Computed values

| Compound | Case | Method | Remark | Bond distance of the new Al-N bond in the product state [Å] |
|---|---|---|---|---|
| β-Si3N4(0001) with 6.0 NH2 and 6.0 NH per nm² | reaction N-AlMe2* + NH3 → N-AlMe(NH2)* + CH4 (co-reactant's ligand exchange; following N-H* + AlMe3 → N-AlMe2* + CH4; the grafted Al is bonded to one N and two NH2 of the surface), 1.50 nm² cell | r²SCAN+rVV10 | - | 1.86 |
| NH2/H-terminated AlN(10-10), with one NH2 per surface Al and one H per surface N | reaction N-H* + N-AlMeCl* → (N)2AlCl* + CH4 (later ligand exchange; following N-H* + AlMe2Cl → N-AlMeCl* + CH4; the grafted Al is bonded to one N and one NH2 of the surface), A = 0.93 nm² per surface cell | r²SCAN+rVV10 | may be largely strain | 1.82 |